First-principles data

r²SCAN+rVV10 run on bis(N,N'-diisopropylacetamidinato)magnesium adsorbed on α-cristobalite SiO2(101) with 4.9 single silanols per nm², coverage 0.61 per nm², intact (remark: at best metastable, as a reacted form is lower in r2SCAN+rVV10) finished: d_min(Mg_ads-O_surf) = 2.12 Å, shortest O-H···N hydrogen bond length, from surface H to acceptor N = 1.58 Å, largest change in Mg-N bond length on adsorption = 0.265 Å, largest change in C-N bond length on adsorption = 0.031 Å